Calculations on the band of the rock of CH3 bonded to C (mixed with the C-C stretch of CH3 bonded to C; the higher in wavenumber of 2 such; 4 modes per cell) at the reacting site after the step Hf(NEtMe)4 → Hf(NEtMe)3* + NEtMe* on dehydroxylated α-quartz SiO₂(0001) with a siloxane-bridge termination (1.4 nm² cell) with r²SCAN+rVV10 (remark: such values missed their lab check in r2SCAN+rVV10; the product may have lower forms) yield a harmonic frequency ω of the band's lowest-frequency mode of 1067 cm^-1 and a highest harmonic normal-mode frequency within the band of 1099 cm^-1.